Calculations on Zr₂Si(101) surface (I4/mcm) (8.2 Å film) with GGA-PBEsol yield a calculated band gap of 0.00 eV. In experiments on bulk Zr2Si (tetragonal, I4/mcm), the band gap is 0 eV (metallic, no gap).